AlB5N5Sb in Cm, No. 8 by PBE+D3(BJ) => ΔHf -0.8 eV per atom